Simulation summary

Q: What does rev-vdW-DF2 give for SiH2Br2 adsorbed on bare Cu(111) (coverage 1.14 per nm², intact) (remark: at best metastable, as a reacted form is lower in r2SCAN+rVV10)?
A: The shortest adsorbate–surface Si–Cu distance is 2.33 Å.